Calculated properties

At the rev-vdW-DF2//r²SCAN+rVV10 level, the etch step (*Si)GeHF2 + H2O(g) → *SiH + GeHF2(OH)(g) (H2O breaking the last Ge-Si back bond) on Si(111) covered by 1 ML H (one per top Si atom) (1.15 nm² slab cell) (remark: not checked against measurements) shows an energy of adsorption before the reaction step (negative if bound) of -0.22 eV, an energy of reaction between the separated reactants and the separated products of 0.21 eV, a reaction energy before product desorption, relative to the separated reactants of 0.03 eV and a product desorption energy of 0.17 eV.